Simulation summary

DFT (r2SCAN) run on marcasite-type ruthenium diarsenide finished: orientationally averaged effective hole mass (harmonic average) = 0.293 m_e
DFT-PBE run on InB5Al2N8 [I-4m2] finished: orientationally averaged effective hole mass (harmonic average) = 0.895 m_e
DFT-PBEsol run on ordered Ge0.125Si0.875 [Pmm2] finished: orientationally averaged effective hole mass (harmonic average) = 0.205 m_e
DFT (LDA) run on RbScSiO4 [P6_3] (remark: doubtful) finished: orientationally averaged effective hole mass (harmonic average) = 2.529 m_e